crystal  space group  system  method  remark  result
Zn7SSe6  Imm2  +2.4% strain applied along the [100] axis  PBEsol  -  E_strained − E_unstrained 2.890 meV per atom; σ (uniaxial, tension positive) 1.851 GPa
SnSi5  P3m1  (0001) plane strained biaxially by -0.5%  PET-MAD-S 1.6 (machine-learned potential)  -  E_strained − E_unstrained 0.586 meV per atom; average in-plane stress (tensile positive) -0.844 GPa
CuTaS3  Pnma  (001) plane strained biaxially by +1%  PBEsol  -  E_strained − E_unstrained 1.283 meV per atom; average in-plane stress (tensile positive) 1.332 GPa
TaVN2  P-6  +5.4% [1-100]/[11-20] shear strain  PET-OMat-S (machine-learned potential)  -  E_strained − E_unstrained 12.16 meV per atom; τ_shear 6.830 GPa
fluorite-type Al2Cu  Fm-3m  +0.5% biaxial strain in the (111) plane  EAM (force field)  -  E_strained − E_unstrained 0.675 meV per atom; average in-plane stress (tensile positive) 1.428 GPa
ScZnAlO4  R3m  (0001) plane strained biaxially by -3%  PBEsol  -  E_strained − E_unstrained 21.26 meV per atom; average in-plane stress (tensile positive) -10.79 GPa
PdNi2  C2/c  +1.6% biaxial strain in the (010) plane, other dimensions held  EAM (force field)  -  E_strained − E_unstrained 6.300 meV per atom; average in-plane stress (tensile positive) 4.835 GPa
ordered Sn0.25Ge0.75O2  Pmmm  (001) plane strained biaxially by +3%  rigid-ion Morse (force field)  -  E_strained − E_unstrained 33.51 meV per atom; average in-plane stress (tensile positive) 16.80 GPa
Si2CGe  P3m1  (0001) plane strained biaxially by +0.5%  PET-OMAD-S (machine-learned potential)  -  E_strained − E_unstrained 0.397 meV per atom; average in-plane stress (tensile positive) 0.836 GPa
GeSi2O6  C2  +1.5% [010]/[100] shear strain  PBEsol  -  E_strained − E_unstrained 0.239 meV per atom; τ_shear 0.391 GPa
ScInAl4N6  Cm  -3% biaxial strain in the (001) plane  PBE  -  E_strained − E_unstrained 25.42 meV per atom; average in-plane stress (tensile positive) -11.69 GPa
Ti2IrPtSi4  Pm  +2.25% [010]/[100] shear strain  MACE-MPA-0 (machine-learned potential)  -  E_strained − E_unstrained 0.845 meV per atom; τ_shear 0.858 GPa
CrNi3  R-3m  (0001) plane strained biaxially by -3.6%  MEAM (force field)  -  E_strained − E_unstrained 41.27 meV per atom; average in-plane stress (tensile positive) -18.34 GPa
W2SeTe3  P3m1  -1.5% uniaxial strain along [1-100]  rev-vdW-DF2  -  E_strained − E_unstrained 2.506 meV per atom; σ (uniaxial, tension positive) -2.206 GPa
ZrTa8AlC6  P-6m2  -1.6% biaxial strain in the (0001) plane  SevenNet-l3i5 (machine-learned potential)  -  E_strained − E_unstrained 7.426 meV per atom; average in-plane stress (tensile positive) -5.679 GPa
HfSSe  P2/m  -0.5% strain applied along the [001] axis  rev-vdW-DF2  -  E_strained − E_unstrained 0.224 meV per atom; σ (uniaxial, tension positive) -0.625 GPa
ordered Sn0.25Ge0.5Si0.25O2  C2/m  (001) plane strained biaxially by +0.5%  MACE-MPA-0 (machine-learned potential)  -  E_strained − E_unstrained 0.588 meV per atom; average in-plane stress (tensile positive) 1.893 GPa
ordered Zn0.5Cd0.5WO4  P2  +0.8% strain applied along the [100] axis  PBE  -  E_strained − E_unstrained 0.249 meV per atom; σ (uniaxial, tension positive) 0.972 GPa
PtNi3Si4  Pmc21  -2% strain applied along the [100] axis  PBE  doubtful  E_strained − E_unstrained 2.241 meV per atom
Cs2SiF6  Fm-3m  -2% strain applied along the [111] axis  PBEsol  -  E_strained − E_unstrained 0.478 meV per atom; σ (uniaxial, tension positive) -0.375 GPa
Pb3Cd2Se5  C2/m  (001) plane strained biaxially by -1%  PBEsol  -  E_strained − E_unstrained 1.919 meV per atom; average in-plane stress (tensile positive) -1.116 GPa
Mn2CoNi  Pmmm  (001) plane strained biaxially by -1.5%  PET-OMat-S (machine-learned potential)  -  E_strained − E_unstrained 7.506 meV per atom; average in-plane stress (tensile positive) -7.958 GPa
PbSiC2  P3m1  (0001) plane strained biaxially by -1%  PET-OMat-S (machine-learned potential)  -  E_strained − E_unstrained 2.967 meV per atom; average in-plane stress (tensile positive) -3.277 GPa
ZrTiO4  Cmmm  -1.6% biaxial strain in the (100) plane  rigid-ion Morse (force field)  -  E_strained − E_unstrained 9.314 meV per atom; average in-plane stress (tensile positive) -8.260 GPa